When H₂ on Al/Ir-terminated IrAl(110) in the presence of preadsorbed N(CH₃)₂ (2.9 × 10¹⁴ cm⁻²) (1.02 nm² cell) is calculated with RPBE//rev-vdW-DF2 (remark: the same calculation in rev-vdW-DF2 missed its lab check on clean surfaces), the adsorption energy (negative values indicate binding) is 0.00 eV.
When the Na_{Zn}–N_{O} complex in zinc oxide ZnO (charge -1, C3v symmetry) is calculated with PBEsol at r2SCAN's lattice, the mean N–Zn distance (defect N to 3 Zn neighbours) is 1.906 Å.
When the short-circuited TiN(111)/Pca2_1-Hf₀.₅Zr₀.₅O₂(001)/TiN(111) heterostructure with each electrode terminated by its Ti plane (8 cation planes thick, ordered alloy, rock-salt TiN strained to fit the film, abrupt single-domain model, polarization counted from cubic fluorite, with Pt in place of the metal of the electrode's first plane at its top interface, polarized away from the top interface, at the interface that the polarization points away from) is calculated with r2SCAN+rVV10 (remark: not checked against measurements; an electrode reconstructed; the film became distorted at an interface; the film reconstructed here), the surface density of contacts between the film's Zr and the electrode's Pt is 10.1 per nm², the d_min(Zr_film–Pt_electrode) is 2.75 Å and the ⟨d⟩ of Zr(film)–Pt(electrode) contacts is 3.42 Å.
We ran r2SCAN on r2SCAN+rVV10 geometries on a Si atom (in C6H18SbSi2Sn; bonded to 3 C and Sb; one of 2 alike) of the adsorbed product of the step O-SnCl* + Sb(SiMe3)3 → O-Sn(Sb(SiMe3)2)* + SiMe3Cl (earlier: SnCl2 binds at O-H and loses Cl as HCl) on α-cristobalite SiO2(101) with 4.9 single silanols per nm² (coverage 0.61 per nm²) (remark: the product may have lower forms) and found that its Bader charge on Si in the ground state is 2.18 e.
When substitutional P on the Si site with added H near the HfO₂/Si(001) interface (0.4 Å into the Si from interface 1, the upper (001) face of Si against HfO2) is calculated with HISS (remark: one site in one model; includes a wider rearrangement of the stack; the same calculation in HSE06 missed its lab check), the 0/-2 CTL with respect to the VBM of Si is 0.99 eV.
We ran PBEsol on r2SCAN geometries on the recoil ejection of Si from the surface of hydrogen-terminated silicon (111) surface (one H per topmost atom) after uptake of 1.7 HF per square nanometer (kick along the outward normal to the Si atom and not to its ligands, which has 1 Si-Si, 2 Si-F and 1 Si-H bonds to the surface or its ligands and lies 0.65 Å below the highest atom, 1.15 nm² cell at 0 K) (remark: the same calculation in r2SCAN missed its lab check on differences between elements' cohesive energies) and found that its frozen-geometry removal energy E_rem of neutral Si is 15.14 eV.
When the surface reaction SiH₃Cl* → SiH₂Cl* + H* over PtSi(011), Si-terminated, axes b < a < c, with a preadsorbed Cl density of 6.3 per nm² (1.58 nm² cell) is calculated with optB88-vdW//rev-vdW-DF2 (remark: the same calculation in rev-vdW-DF2 missed its lab check on clean surfaces' barriers; the surface itself rearranges), the reverse activation barrier from the separately adsorbed products is 0.76 eV.
When Pb_{Zr} in monoclinic ZrO₂ [P2₁/c] (net spin 1 μB at charge +1 and 0 μB at charge 0) is calculated with HSE (remark: from an extrapolated curve; such barriers missed their lab check, and real ones can be far lower), the ΔEb for electron capture, q = +1 (classical, from potential energy curves along the configuration coordinate) is 1.57 eV.
When Rh(PF₃)* on Rh(100) is calculated with rev-vdW-DF2 (remark: a ligand is bound by another atom than usual), the shortest Rh-Rh bond length at the adsorbate/surface interface is 2.49 Å, the shortest P-Rh distance (adsorbate P, surface Rh) is 2.27 Å, the max. F-P bond length (adsorbate) is 1.70 Å and the internal Rh-F bond length of the adsorbate is 2.39 Å.
We ran HISS on a C vacancy near the interface of SiO₂ on the (112̄0) face of 4H-SiC (5.3 Å into the 4H-SiC from interface 1, at a site bonded to 4 Si) (remark: one site in one model; a metastable level in HSE06; the same calculation in HSE06 missed its lab check) and found that its 0/-1 CTL referenced to the 4H-SiC VBM is 3.24 eV and its -1/-2 CTL referenced to the 4H-SiC VBM is 3.11 eV.
When the band of the bend of NH bonded to two Si (the highest in wavenumber of 3 such; one mode per cell) at the reacting site after the step N-H* + HfI4 → N-HfI3* + HI on β-phase Si₃N₄ (0001) surface with areal densities of 6.0 NH₂/nm² and 6.0 NH/nm² (1.5 nm² cell) is calculated with rev-vdW-DF2 (remark: such values missed their lab check in r2SCAN+rVV10; the product may have lower forms), the harmonic wavenumber is 1245 1/cm.
When the recoil ejection of Hf from the surface of aminated monoclinic HfO2(001), with 3.8 bridging NH2 and 3.8 bridging OH per nm² (kick along the outward normal to the Hf atom, which has 5 Hf-O and 1 Hf-N bonds to the surface and lies 2.15 Å below the highest atom, 1.06 nm² cell at 0 K) is calculated with HSE06 on r2SCAN geometries (remark: not checked against measurements), the frozen-geometry removal energy E_rem of neutral Hf is 23.66 eV.